First-principles data

acetylacetone (enol) adsorbed on aminated monoclinic HfO2(001), with 3.8 bridging NH2 and 3.8 bridging OH per nm², coverage 0.95 per nm², reacted: split into C5H7O2 (on Hf) and H (on N), 1 O-H bond opened by ωB97M-V//r²SCAN+rVV10 (remark: not checked against measurements; the surface is metastable, as it has a lower form; other products may be lower) => reactive adsorption energy from the gas (negative if exothermic) -2.04 eV
H-covered Ge(001)-2×1, with one As atom as the first atom's partner in its dimer, reaction H* + H* → H2(g) (recombinative desorption) at neighbouring atoms of two dimers in one row (Ge-H and Ge-H), no H on As, 2.56 nm² cell by rev-vdW-DF2//r²SCAN+rVV10 (remark: r2SCAN+rVV10 missed its lab check on barriers) => activation barrier 1.32 eV, reverse barrier (from the adsorbed products) 0.30 eV
tungstenite (tungsten(IV) sulfide) (#194), barium replacing tungsten (Ba_W) by DD-RSH-CAM (remark: a further charge may be stable) => highest stable charge 0.00 e
Si(100)-(2×1), with one H on each dimer atom, reaction Si-H* + Ru(C6H6)(chd) → Si-Ru(C6H6)(chd·H)* (Ru(C6H6)(chd) = (benzene)(1,3-cyclohexadiene)ruthenium), 1.18 nm² cell by r²SCAN+rVV10 (remark: not checked against measurements) => reaction energy (from the separated reactants to the adsorbed products) -0.64 eV
Ge (Fd-3m), in shear on (111) along [-1-12], other stresses relaxed by DFT-r2SCAN => stiffness of the softest long-wavelength acoustic wave (at 14% shear strain) 21.2 GPa, stiffness of the softest long-wavelength acoustic wave (at 21% shear strain) 12.1 GPa
pristine copper (111) substrate, surface Cu atom (bonded to 9 Cu, and to 2 C of the adsorbate; 0.1 Å above the adsorbate-free surface's top heavy atom) beside the adsorbed product of the step RuCp2 → Ru(C5H5)* + C5H5*, coverage 1.14 per nm² by r²SCAN ΔSCF on r²SCAN+rVV10 geometries (remark: its lab check passed, but had no case like this; the product may have lower forms) => core-level Cu 2p3/2 binding energy (from the Fermi level, calibrated to one measured line) 932.73 eV, core-level Cu 2p3/2 binding-energy shift (relative to the substrate's own line) -0.07 eV, initial-state part of the Cu 2p3/2 shift (relative to the substrate's own line) -0.17 eV, final-state (screening) part of the Cu 2p3/2 shift (relative to the substrate's own line) 0.10 eV
bare Ru(0001), N atom (in C2H6N; bonded to 2 C, and to 2 Ru of the surface) of the adsorbed product of the step Ta(NMe2)5 → Ta(NMe2)4* + NMe2*, coverage 0.99 per nm² by r²SCAN ΔSCF on r²SCAN+rVV10 geometries (remark: its lab check passed, but had no case like this; the product may have lower forms) => core-level N 1s binding energy (from the Fermi level, calibrated to one measured line) 398.58 eV
Si-site B at the coincidence heterointerface of CoSi2(111) (Si termination) with Ru(0001), substituting for Si 0.5 Å from the interface plane, one solute atom per 0.86 nm², matched at 7:13 surface cells, rotated by 5.2°, Ru strained by 2% and 2% by DFT-r2SCAN (remark: not checked against measurements; an idealized interface, with no sites tried inside the Ru) => segregation energy from a substitutional site in bulk CoSi2 (negative if bound) -0.91 eV
gas-phase dissociative electron attachment e⁻ + SiMeCl3 → SiMeCl2 + Cl⁻ by B2GP-PLYP-D3(BJ)//ωB97X-D3(BJ) (remark: not checked against measurements) => thermochemical threshold energy at 0 K 1.22 eV
monoclinic (P21/c) Hf0.5Zr0.5O2 with Gd on 12.5% of the cation sites and compensating vacancies on 3.12% of the O sites, clamped to the polar phase's (001) plane at +2% biaxial strain, in its own lowest orientation, one quasi-random Hf14Zr14Gd4O62 cell by r²SCAN+rVV10 => mean Bader charge of Gd 2.20 e, mean Bader charge of Hf 2.71 e, mean Bader charge of Zr 2.68 e, mean Bader charge of O -1.36 e
rutile tin(IV) oxide, tungsten replacing tin (W_Sn), charge +2, no free-carrier scattering, 1e20 defects/cm³, averaged over directions by HSE06 (partly with r²SCAN force constants) + T-matrix and Boltzmann transport (remark: the same calculation in r2SCAN missed its lab check on dopants that give free carriers; the defect's scattering is probably a little low; the change in the bonds probably reaches beyond the atoms calculated) => lattice thermal conductivity at 200 K 47.7 W/(m K), lattice thermal conductivity at 400 K 25.1 W/(m K), lattice thermal conductivity at 600 K 17.2 W/(m K)
monoclinic ZrO2 (P21/c), Pb on Zr's site, charge 0, atom: O with 1 Pb at 2.17 Å and 3 Zr at 2.18 to 2.27 Å, 2.2 Å from the defect by HSE06 ΔSCF on r²SCAN geometries (remark: such values missed their lab check) => core-level O 1s binding-energy shift (relative to the same site in the perfect crystal) 0.06 eV, core-level O 1s binding-energy shift (relative to the mean over O's sites in the perfect crystal) 0.31 eV